First-principles data

| Compound | System | Method | Remark | Result |
|---|---|---|---|---|
| amorphous In-Ga-Zn-O (In:Ga:Zn = 3:1:1) | In atom (bonded to 6 O; to 5 O without the defect; 3.15 Å from the defect) at an O vacancy with one H 3.6 Å away (charge -1; as H on metal; the missing O was bonded to 3 In; the metals nearest to the vacant site are Ga at 1.7 Å, In at 1.7 Å, In at 2.3 Å, In at 3.1 Å and In at 3.1 Å) | LAK on r²SCAN geometries | such values missed their lab check, which had only other elements; a learned potential made the glass; it may ionize in a larger cell; metals trap two of the electrons, and in HSE06 such forms are almost never as stable as charge +1 | ¹¹⁵In nuclear quadrupole coupling constant (C_Q) 294 MHz |
| amorphous In-Ga-Zn-O (In:Ga:Zn = 3:2:1) | In atom (bonded to 5 O; to 6 O without the defect; 2.42 Å from the defect) at an O vacancy (charge 0; the missing O was bonded to 1 In, 1 Ga and 2 Zn; nearest metals Ga at 1.7 Å, Zn at 2.0 Å, In at 2.4 Å, Zn at 2.5 Å and Ga at 3.2 Å) | LAK on r²SCAN geometries | such values missed their lab check, which had only other elements; a learned potential made the glass | ¹¹⁵In nuclear quadrupole coupling constant (C_Q) -150 MHz |
| amorphous In-Ga-Zn oxide (In:Ga:Zn = 4:2:3) | In atom (bonded to 6 O; 2.85 Å from the defect) at interstitial H (charge +1; as a hydroxyl; nearest metals In at 2.6 Å, In at 2.7 Å, In at 2.8 Å, In at 2.9 Å and Ga at 3.1 Å) | HSE06 on r²SCAN geometries | such values missed their lab check, which had only other elements; a learned potential made the glass | ¹¹⁵In nuclear quadrupole coupling constant (C_Q) 147 MHz |
| amorphous InGaO_x (In/Ga = 2/1) | In atom (bonded to 5 O; to 6 O without the defect; 2.72 Å from the defect) at two interstitial H from a split H2 (charge 0; as one H on metal and a hydroxyl; the metals nearest to either H are In at 1.8 Å, Ga at 2.6 Å, In at 2.7 Å, In at 2.7 Å and In at 2.8 Å) | r2SCAN meta-GGA | such values missed their lab check, which had only other elements; a learned potential made the glass | ¹¹⁵In nuclear quadrupole coupling constant (C_Q) -322 MHz; η_Q 0.14 |
| amorphous InGaO_x (In/Ga = 3/1) | In atom (bonded to 5 O; 3.40 Å from the defect) at an O vacancy holding two H (charge +2; as one H on metal and a hydroxyl; the missing O was bonded to 3 In and 1 Ga; nearest metals In at 2.1 Å, Ga at 2.2 Å, In at 2.2 Å, In at 2.5 Å and In at 3.4 Å) | r2SCAN meta-GGA | such values missed their lab check, which had only other elements; a learned potential made the glass | ¹¹⁵In nuclear quadrupole coupling constant (C_Q) 285 MHz; η_Q 0.56 |
| amorphous In-Ga-Zn-O (In:Ga:Zn = 1:3:2) | In atom (with a share of the trapped electrons; neighbours O at 2.08, 2.16, 2.24 and 2.33 Å; nearest metal In at 2.91 Å; 1.9 Å from the defect) at an O vacancy with one H 2.5 Å away (charge -1; as H on metal; the missing O was bonded to 2 In, 1 Ga and 1 Zn; the metals nearest to the vacant site are In at 1.8 Å, In at 1.9 Å, Ga at 2.3 Å, Zn at 2.5 Å and Zn at 3.7 Å) | r2SCAN meta-GGA | such values missed their lab check, which had only other elements; a learned potential made the glass; metals trap two of the electrons, and in HSE06 such forms are almost never as stable as charge +1 | ¹¹⁵In nuclear quadrupole coupling constant (C_Q) -225 MHz; η_Q 0.71 |
| a-InGaZnO₄ | In atom (bonded to 5 O; 2.68 Å from the defect) at an O vacancy holding two H (charge 0; as one H on metal and a hydroxyl; the missing O was bonded to 3 In; nearest metals In at 2.0 Å, In at 2.2 Å, In at 2.3 Å, Zn at 3.0 Å and In at 3.2 Å) | HSE06 on r²SCAN geometries | such values missed their lab check, which had only other elements; a learned potential made the glass; includes a lasting rearrangement of the glass | ¹¹⁵In nuclear quadrupole coupling constant (C_Q) 431 MHz |
| amorphous In-Ga-Zn-O (In:Ga:Zn = 10:1:1) | In atom (bonded to 5 O at 2.03 to 2.27 Å), defect-free, quenched sample 7 | LAK on r²SCAN geometries | such values missed their lab check, which had only other elements; a learned potential made the glass | ¹¹⁵In nuclear quadrupole coupling constant (C_Q) 121 MHz |
| amorphous In-Ga-Zn-O (In:Ga:Zn = 1:4:1) | In atom (bonded to 6 O; 3.43 Å from the defect) at interstitial H (charge -1; as H on metal; nearest metals In at 1.9 Å, Ga at 1.9 Å, Zn at 2.6 Å, Ga at 2.8 Å and Zn at 3.1 Å) | HSE06 on r²SCAN geometries | such values missed their lab check, which had only other elements; a learned potential made the glass; usually not the lowest form at this charge; includes a lasting rearrangement of the glass | ¹¹⁵In nuclear quadrupole coupling constant (C_Q) 99 MHz |
| amorphous InZnO_x (In/Zn = 2/1) | In atom (bonded to 6 O; 2.88 Å from the defect) at interstitial H (charge -1; as a hydroxyl; nearest metals Zn at 2.4 Å, In at 2.6 Å, In at 2.7 Å, Zn at 2.8 Å and In at 2.9 Å) | LAK on r²SCAN geometries | such values missed their lab check, which had only other elements; a learned potential made the glass; it may ionize in a larger cell; metals trap two of the electrons, and in HSE06 such forms are almost never as stable as charge +1; includes a lasting rearrangement of the glass | ¹¹⁵In nuclear quadrupole coupling constant (C_Q) 287 MHz |
| amorphous In-Ga-Zn oxide (In:Ga:Zn = 4:1:1) | In atom (bonded to 6 O; 2.92 Å from the defect) at an O vacancy with one H 2.6 Å away (charge -1; as H on metal; the missing O was bonded to 3 In and 1 Zn; the metals nearest to the vacant site are Ga at 1.7 Å, In at 1.7 Å, In at 2.5 Å, In at 2.9 Å and Zn at 3.2 Å) | r2SCAN meta-GGA | such values missed their lab check, which had only other elements; a learned potential made the glass; metals trap two of the electrons, and in HSE06 such forms are almost never as stable as charge +1 | ¹¹⁵In nuclear quadrupole coupling constant (C_Q) 85 MHz; η_Q 0.87 |
| amorphous In-Ga-Zn-O (In:Ga:Zn = 2:1:3) | In atom (bonded to 5 O; to 6 O without the defect; 2.50 Å from the defect) at an O vacancy (charge 0; the missing O was bonded to 2 In and 2 Zn; nearest metals Zn at 1.4 Å, In at 1.8 Å, Zn at 1.9 Å, In at 2.5 Å and In at 3.5 Å) | r2SCAN meta-GGA | such values missed their lab check, which had only other elements; a learned potential made the glass | ¹¹⁵In nuclear quadrupole coupling constant (C_Q) 160 MHz; η_Q 0.72 |
| amorphous InGaO_x (In/Ga = 1/1) | In atom (bonded to 5 O; 3.74 Å from the defect) at an O vacancy (charge +2; the missing O was bonded to 2 In and 1 Ga; nearest metals In at 2.3 Å, In at 2.4 Å, Ga at 3.3 Å, In at 3.4 Å and In at 3.6 Å) | LAK on r²SCAN geometries | such values missed their lab check, which had only other elements; a learned potential made the glass | ¹¹⁵In nuclear quadrupole coupling constant (C_Q) 131 MHz |
| a-In₂O₃ | In atom (bonded to 6 O; to 5 O without the defect; 3.45 Å from the defect) at an O vacancy with one H 3.8 Å away (charge -1; as H on metal; the missing O was bonded to 3 In; the metals nearest to the vacant site are In at 1.8 Å, In at 1.9 Å, In at 2.2 Å, In at 3.5 Å and In at 3.5 Å) | HSE06 on r²SCAN geometries | such values missed their lab check, which had only other elements; a learned potential made the glass; it may ionize in a larger cell; metals trap two of the electrons, and in HSE06 such forms are almost never as stable as charge +1 | ¹¹⁵In nuclear quadrupole coupling constant (C_Q) -241 MHz |
| amorphous In-Ga oxide (In:Ga = 1:2) | In atom (bonded to 5 O; 3.56 Å from the defect) at an O vacancy with two H 3.5 and 4.1 Å away (charge 0; as two H on metals; the missing O was bonded to 1 In and 2 Ga; the metals nearest to the vacant site are Ga at 2.0 Å, In at 2.0 Å, Ga at 2.3 Å, In at 3.0 Å and In at 3.5 Å) | r2SCAN meta-GGA | such values missed their lab check, which had only other elements; a learned potential made the glass | ¹¹⁵In nuclear quadrupole coupling constant (C_Q) -121 MHz; η_Q 0.68 |
| amorphous InZnO_x (In/Zn = 5/1) | In atom (bonded to 5 O; 3.96 Å from the defect) at an O vacancy holding two H (charge 0; as two H on metals; the missing O was bonded to 3 In; nearest metals In at 1.8 Å, In at 2.2 Å, In at 2.3 Å, In at 3.1 Å and In at 3.3 Å) | r2SCAN meta-GGA | such values missed their lab check, which had only other elements; a learned potential made the glass; includes a lasting rearrangement of the glass | ¹¹⁵In nuclear quadrupole coupling constant (C_Q) -154 MHz; η_Q 0.23 |
| amorphous InZnO_x (In/Zn = 1/1) | In atom (bonded to 5 O; 3.98 Å from the defect) at interstitial H (charge -1; as H on metal; nearest metals Zn at 1.7 Å, Zn at 1.8 Å, Zn at 2.8 Å, Zn at 3.1 Å and In at 3.5 Å) | HSE06 on r²SCAN geometries | such values missed their lab check, which had only other elements; a learned potential made the glass; usually not the lowest form at this charge | ¹¹⁵In nuclear quadrupole coupling constant (C_Q) 325 MHz |
| amorphous In-Ga-Zn-O (In:Ga:Zn = 5:1:3) | In atom (bonded to 5 O; 3.29 Å from the defect) at interstitial H (charge -1; as a hydroxyl; nearest metals Zn at 2.6 Å, Zn at 2.6 Å, In at 2.6 Å, In at 2.6 Å and Ga at 2.7 Å) | LAK on r²SCAN geometries | such values missed their lab check, which had only other elements; a learned potential made the glass; metals trap two of the electrons, and in HSE06 such forms are almost never as stable as charge +1; includes a lasting rearrangement of the glass | ¹¹⁵In nuclear quadrupole coupling constant (C_Q) 140 MHz |
| amorphous InZnO_x (In/Zn = 1/5) | In atom (with a share of the trapped electrons; neighbours O at 2.11, 2.21, 2.21 and 2.57 Å; nearest metal Zn at 2.55 Å; 3.24 Å from the defect) at interstitial H (charge -1; as a hydroxyl; nearest metals Zn at 2.4 Å, Zn at 2.4 Å, Zn at 2.7 Å, Zn at 2.7 Å and Zn at 3.0 Å) | HSE06 on r²SCAN geometries | such values missed their lab check, which had only other elements; a learned potential made the glass; it may ionize in a larger cell; metals trap two of the electrons, and in HSE06 such forms are almost never as stable as charge +1; includes a lasting rearrangement of the glass | ¹¹⁵In nuclear quadrupole coupling constant (C_Q) -336 MHz; η_Q 0.52 |
| amorphous In-Zn oxide (In:Zn = 1:2) | In atom (bonded to 5 O at 2.10 to 2.18 Å), defect-free, quenched sample 4 | r²SCAN with semicore states | such values missed their lab check, which had only other elements; a learned potential made the glass | ¹¹⁵In nuclear quadrupole coupling constant (C_Q) 265 MHz |
| amorphous InGaO_x (In/Ga = 1/5) | In atom (bonded to 6 O; 3.66 Å from the defect) at an O vacancy (charge 0; the missing O was bonded to 1 In and 2 Ga; nearest metals Ga at 1.3 Å, Ga at 1.4 Å, In at 2.6 Å, Ga at 3.3 Å and In at 3.7 Å) | r2SCAN meta-GGA | such values missed their lab check, which had only other elements; a learned potential made the glass; the sign means little, as η is near 1 | ¹¹⁵In nuclear quadrupole coupling constant (C_Q) 210 MHz; η_Q 0.99 |